Simulation summary

CaCdSi2P4 (space group I-4), (101) surface; r2SCAN meta-GGA; surface energy σ: 0.75 J/m²